At the MACE-MPA-0 (machine-learned potential) level, NiCoCr4B4 (Pmmn) ((2,2) superlattice) shows an incompressibility of 293 GPa.
At the DFT (PBEsol) level, TiAlRu (Pmma) (2 + 2 superlattice) shows an incompressibility of 151 GPa.
According to PET-OMat-S (machine-learned potential), TaMoMnGe (F-43m) has an incompressibility of 179 GPa.
According to DFT (PBEsol), SnAlAg2Co4 (P4/mmm) ((1,1) superlattice) has an incompressibility of 160 GPa.